Calculated properties

At the DFT (PBEsol) level, PtSr2O4 (space group Imma) shows a formation enthalpy of -1.85 eV per atom. At the DFT-LDA level, Cd3Pt (space group C2/m) (remark: doubtful: it includes the strain energy of another functional's geometry) shows a formation enthalpy of -0.14 eV per atom.